DFT results

VMoC (P3m1), +0.5% biaxial strain in the (11-20) plane by rev-vdW-DF2 => mean density of states in a window of roughly ±0.2 eV centred on EF 0.504 states/eV per atom, Fermi-surface average of vF 4.521 10⁵ m/s, strain energy Es 1.027 meV per atom, average in-plane stress (σxx + σyy)/2 (tensile > 0) 2.683 GPa